Calculated properties

- MgMnSi₂O₆ (#61): r2SCAN+U Si–O nearest-neighbor distance 1.60 Å, Mg–O nearest-neighbor distance 2.04 Å, Mn–O nearest-neighbor distance 2.08 Å
- Rb2BaMgBi2 (Pmc21): r2SCAN+rVV10 Mg–Bi nearest-neighbor distance 3.06 Å, Ba–Bi nearest-neighbor distance 3.53 Å, Rb–Bi nearest-neighbor distance 3.55 Å